Relaxed structures from a DFT study of TiAl3 (I4/mmm); D022 structure, in tension along [001]

They can include metastable forms, forms that only their symmetry keeps from distorting, and reference structures, such as a clean host or a free molecule. Many lattices were held, and may come from another functional.

The crystal (TiAl3), relaxed in r2SCAN with its tensile strain held at 1% and its other strains free:
{"group": "I4/mmm", "cell": {"a": 3.815, "c": 8.645}, "sites": [["Al", "2b", 0, 0, 0.5], ["Al", "4d", 0, 0.5, 0.25], ["Ti", "2a", 0, 0, 0]]}

The crystal (TiAl3), relaxed in r2SCAN with its tensile strain held at 2.5% and its other strains free:
{"group": "I4/mmm", "cell": {"a": 3.807, "c": 8.773}, "sites": [["Al", "2b", 0, 0, 0.5], ["Al", "4d", 0, 0.5, 0.25], ["Ti", "2a", 0, 0, 0]]}

The crystal (TiAl3), relaxed in r2SCAN with its tensile strain held at 5% and its other strains free:
{"group": "I4/mmm", "cell": {"a": 3.797, "c": 8.987}, "sites": [["Al", "2b", 0, 0, 0.5], ["Al", "4d", 0, 0.5, 0.25], ["Ti", "2a", 0, 0, 0]]}

The crystal (TiAl3), relaxed in r2SCAN with its tensile strain held at 7.5% and its other strains free:
{"group": "I4/mmm", "cell": {"a": 3.79, "c": 9.201}, "sites": [["Al", "2b", 0, 0, 0.5], ["Al", "4d", 0, 0.5, 0.25], ["Ti", "2a", 0, 0, 0]]}

The crystal (TiAl3), relaxed in r2SCAN with its tensile strain held at 10% and its other strains free:
{"group": "I4/mmm", "cell": {"a": 3.783, "c": 9.415}, "sites": [["Al", "2b", 0, 0, 0.5], ["Al", "4d", 0, 0.5, 0.25], ["Ti", "2a", 0, 0, 0]]}

The crystal (TiAl3), relaxed in r2SCAN with its tensile strain held at 12.5% and its other strains free:
{"group": "I4/mmm", "cell": {"a": 3.777, "c": 9.629}, "sites": [["Al", "2b", 0, 0, 0.5], ["Al", "4d", 0, 0.5, 0.25], ["Ti", "2a", 0, 0, 0]]}

The crystal (TiAl3), relaxed in r2SCAN with its tensile strain held at 15% and its other strains free:
{"group": "I4/mmm", "cell": {"a": 3.773, "c": 9.843}, "sites": [["Al", "2b", 0, 0, 0.5], ["Al", "4d", 0, 0.5, 0.25], ["Ti", "2a", 0, 0, 0]]}

The crystal (TiAl3), relaxed in r2SCAN with its tensile strain held at 17.5% and its other strains free:
{"group": "I4/mmm", "cell": {"a": 3.77, "c": 10.057}, "sites": [["Al", "2b", 0, 0, 0.5], ["Al", "4d", 0, 0.5, 0.25], ["Ti", "2a", 0, 0, 0]]}

The crystal (TiAl3), relaxed in r2SCAN with its tensile strain held at 20% and its other strains free:
{"group": "I4/mmm", "cell": {"a": 3.768, "c": 10.271}, "sites": [["Al", "2b", 0, 0, 0.5], ["Al", "4d", 0, 0.5, 0.25], ["Ti", "2a", 0, 0, 0]]}

The crystal (TiAl3), relaxed in r2SCAN with its tensile strain held at 22.5% and its other strains free:
{"group": "I4/mmm", "cell": {"a": 3.766, "c": 10.485}, "sites": [["Al", "2b", 0, 0, 0.5], ["Al", "4d", 0, 0.5, 0.25], ["Ti", "2a", 0, 0, 0]]}

The crystal (TiAl3), relaxed in r2SCAN with its tensile strain held at 25% and its other strains free:
{"group": "I4/mmm", "cell": {"a": 3.765, "c": 10.699}, "sites": [["Al", "2b", 0, 0, 0.5], ["Al", "4d", 0, 0.5, 0.25], ["Ti", "2a", 0, 0, 0]]}

The crystal (TiAl3), relaxed in r2SCAN with its tensile strain held at 30% and its other strains free:
{"group": "I4/mmm", "cell": {"a": 3.763, "c": 11.127}, "sites": [["Al", "2b", 0, 0, 0.5], ["Al", "4d", 0, 0.5, 0.25], ["Ti", "2a", 0, 0, 0]]}

The crystal (TiAl3), relaxed in r2SCAN with its tensile strain held at 32.5% and its other strains free:
{"group": "I4/mmm", "cell": {"a": 3.761, "c": 11.341}, "sites": [["Al", "2b", 0, 0, 0.5], ["Al", "4d", 0, 0.5, 0.25], ["Ti", "2a", 0, 0, 0]]}

The crystal (TiAl3), relaxed in r2SCAN with its tensile strain held at 27.5% and its other strains free:
{"group": "I4/mmm", "cell": {"a": 3.763, "c": 10.913}, "sites": [["Al", "2b", 0, 0, 0.5], ["Al", "4d", 0, 0.5, 0.25], ["Ti", "2a", 0, 0, 0]]}

The crystal (TiAl3), relaxed in PBEsol with its tensile strain held at 1% and its other strains free:
{"group": "I4/mmm", "cell": {"a": 3.811, "c": 8.643}, "sites": [["Al", "2b", 0, 0, 0.5], ["Al", "4d", 0, 0.5, 0.25], ["Ti", "2a", 0, 0, 0]]}

The crystal (TiAl3), relaxed in PBEsol with its tensile strain held at 2.5% and its other strains free:
{"group": "I4/mmm", "cell": {"a": 3.803, "c": 8.772}, "sites": [["Al", "2b", 0, 0, 0.5], ["Al", "4d", 0, 0.5, 0.25], ["Ti", "2a", 0, 0, 0]]}

The crystal (TiAl3), relaxed in PBEsol with its tensile strain held at 5% and its other strains free:
{"group": "I4/mmm", "cell": {"a": 3.793, "c": 8.986}, "sites": [["Al", "2b", 0, 0, 0.5], ["Al", "4d", 0, 0.5, 0.25], ["Ti", "2a", 0, 0, 0]]}

The crystal (TiAl3), relaxed in PBEsol with its tensile strain held at 7.5% and its other strains free:
{"group": "I4/mmm", "cell": {"a": 3.785, "c": 9.199}, "sites": [["Al", "2b", 0, 0, 0.5], ["Al", "4d", 0, 0.5, 0.25], ["Ti", "2a", 0, 0, 0]]}

The crystal (TiAl3), relaxed in PBEsol with its tensile strain held at 10% and its other strains free:
{"group": "I4/mmm", "cell": {"a": 3.778, "c": 9.413}, "sites": [["Al", "2b", 0, 0, 0.5], ["Al", "4d", 0, 0.5, 0.25], ["Ti", "2a", 0, 0, 0]]}

The crystal (TiAl3), relaxed in PBEsol with its tensile strain held at 12.5% and its other strains free:
{"group": "I4/mmm", "cell": {"a": 3.772, "c": 9.627}, "sites": [["Al", "2b", 0, 0, 0.5], ["Al", "4d", 0, 0.5, 0.25], ["Ti", "2a", 0, 0, 0]]}

The crystal (TiAl3), relaxed in PBEsol with its tensile strain held at 15% and its other strains free:
{"group": "I4/mmm", "cell": {"a": 3.768, "c": 9.841}, "sites": [["Al", "2b", 0, 0, 0.5], ["Al", "4d", 0, 0.5, 0.25], ["Ti", "2a", 0, 0, 0]]}

The crystal (TiAl3), relaxed in PBEsol with its tensile strain held at 17.5% and its other strains free:
{"group": "I4/mmm", "cell": {"a": 3.765, "c": 10.055}, "sites": [["Al", "2b", 0, 0, 0.5], ["Al", "4d", 0, 0.5, 0.25], ["Ti", "2a", 0, 0, 0]]}

The crystal (TiAl3), relaxed in PBEsol with its tensile strain held at 20% and its other strains free:
{"group": "I4/mmm", "cell": {"a": 3.763, "c": 10.269}, "sites": [["Al", "2b", 0, 0, 0.5], ["Al", "4d", 0, 0.5, 0.25], ["Ti", "2a", 0, 0, 0]]}

The crystal (TiAl3), relaxed in PBEsol with its tensile strain held at 22.5% and its other strains free:
{"group": "I4/mmm", "cell": {"a": 3.761, "c": 10.483}, "sites": [["Al", "2b", 0, 0, 0.5], ["Al", "4d", 0, 0.5, 0.25], ["Ti", "2a", 0, 0, 0]]}

The crystal (TiAl3), relaxed in PBEsol with its tensile strain held at 25% and its other strains free:
{"group": "I4/mmm", "cell": {"a": 3.759, "c": 10.697}, "sites": [["Al", "2b", 0, 0, 0.5], ["Al", "4d", 0, 0.5, 0.25], ["Ti", "2a", 0, 0, 0]]}

The crystal (TiAl3), relaxed in PBEsol with its tensile strain held at 30% and its other strains free:
{"group": "I4/mmm", "cell": {"a": 3.756, "c": 11.125}, "sites": [["Al", "2b", 0, 0, 0.5], ["Al", "4d", 0, 0.5, 0.25], ["Ti", "2a", 0, 0, 0]]}

The crystal (TiAl3), relaxed in PBEsol with its tensile strain held at 32.5% and its other strains free:
{"group": "I4/mmm", "cell": {"a": 3.754, "c": 11.339}, "sites": [["Al", "2b", 0, 0, 0.5], ["Al", "4d", 0, 0.5, 0.25], ["Ti", "2a", 0, 0, 0]]}

The crystal (TiAl3), relaxed in PBEsol with its tensile strain held at 27.5% and its other strains free:
{"group": "I4/mmm", "cell": {"a": 3.757, "c": 10.911}, "sites": [["Al", "2b", 0, 0, 0.5], ["Al", "4d", 0, 0.5, 0.25], ["Ti", "2a", 0, 0, 0]]}

The crystal (TiAl3), relaxed in RPBE with its tensile strain held at 1% and its other strains free:
{"group": "I4/mmm", "cell": {"a": 3.866, "c": 8.763}, "sites": [["Al", "2b", 0, 0, 0.5], ["Al", "4d", 0, 0.5, 0.25], ["Ti", "2a", 0, 0, 0]]}

The crystal (TiAl3), relaxed in RPBE with its tensile strain held at 2.5% and its other strains free:
{"group": "I4/mmm", "cell": {"a": 3.858, "c": 8.893}, "sites": [["Al", "2b", 0, 0, 0.5], ["Al", "4d", 0, 0.5, 0.25], ["Ti", "2a", 0, 0, 0]]}

The crystal (TiAl3), relaxed in RPBE with its tensile strain held at 5% and its other strains free:
{"group": "I4/mmm", "cell": {"a": 3.848, "c": 9.11}, "sites": [["Al", "2b", 0, 0, 0.5], ["Al", "4d", 0, 0.5, 0.25], ["Ti", "2a", 0, 0, 0]]}

The crystal (TiAl3), relaxed in RPBE with its tensile strain held at 7.5% and its other strains free:
{"group": "I4/mmm", "cell": {"a": 3.84, "c": 9.327}, "sites": [["Al", "2b", 0, 0, 0.5], ["Al", "4d", 0, 0.5, 0.25], ["Ti", "2a", 0, 0, 0]]}

The crystal (TiAl3), relaxed in RPBE with its tensile strain held at 10% and its other strains free:
{"group": "I4/mmm", "cell": {"a": 3.833, "c": 9.544}, "sites": [["Al", "2b", 0, 0, 0.5], ["Al", "4d", 0, 0.5, 0.25], ["Ti", "2a", 0, 0, 0]]}

The crystal (TiAl3), relaxed in RPBE with its tensile strain held at 12.5% and its other strains free:
{"group": "I4/mmm", "cell": {"a": 3.827, "c": 9.761}, "sites": [["Al", "2b", 0, 0, 0.5], ["Al", "4d", 0, 0.5, 0.25], ["Ti", "2a", 0, 0, 0]]}

The crystal (TiAl3), relaxed in RPBE with its tensile strain held at 15% and its other strains free:
{"group": "I4/mmm", "cell": {"a": 3.823, "c": 9.978}, "sites": [["Al", "2b", 0, 0, 0.5], ["Al", "4d", 0, 0.5, 0.25], ["Ti", "2a", 0, 0, 0]]}

The crystal (TiAl3), relaxed in RPBE with its tensile strain held at 17.5% and its other strains free:
{"group": "I4/mmm", "cell": {"a": 3.82, "c": 10.195}, "sites": [["Al", "2b", 0, 0, 0.5], ["Al", "4d", 0, 0.5, 0.25], ["Ti", "2a", 0, 0, 0]]}

The crystal (TiAl3), relaxed in RPBE with its tensile strain held at 20% and its other strains free:
{"group": "I4/mmm", "cell": {"a": 3.818, "c": 10.412}, "sites": [["Al", "2b", 0, 0, 0.5], ["Al", "4d", 0, 0.5, 0.25], ["Ti", "2a", 0, 0, 0]]}

The crystal (TiAl3), relaxed in RPBE with its tensile strain held at 22.5% and its other strains free:
{"group": "I4/mmm", "cell": {"a": 3.815, "c": 10.629}, "sites": [["Al", "2b", 0, 0, 0.5], ["Al", "4d", 0, 0.5, 0.25], ["Ti", "2a", 0, 0, 0]]}

The crystal (TiAl3), relaxed in RPBE with its tensile strain held at 25% and its other strains free:
{"group": "I4/mmm", "cell": {"a": 3.814, "c": 10.845}, "sites": [["Al", "2b", 0, 0, 0.5], ["Al", "4d", 0, 0.5, 0.25], ["Ti", "2a", 0, 0, 0]]}

The crystal (TiAl3), relaxed in RPBE with its tensile strain held at 30% and its other strains free:
{"group": "I4/mmm", "cell": {"a": 3.811, "c": 11.279}, "sites": [["Al", "2b", 0, 0, 0.5], ["Al", "4d", 0, 0.5, 0.25], ["Ti", "2a", 0, 0, 0]]}

The crystal (TiAl3), relaxed in RPBE with its tensile strain held at 32.5% and its other strains free:
{"group": "I4/mmm", "cell": {"a": 3.809, "c": 11.496}, "sites": [["Al", "2b", 0, 0, 0.5], ["Al", "4d", 0, 0.5, 0.25], ["Ti", "2a", 0, 0, 0]]}

The crystal (TiAl3), relaxed in RPBE with its tensile strain held at 27.5% and its other strains free:
{"group": "I4/mmm", "cell": {"a": 3.813, "c": 11.062}, "sites": [["Al", "2b", 0, 0, 0.5], ["Al", "4d", 0, 0.5, 0.25], ["Ti", "2a", 0, 0, 0]]}
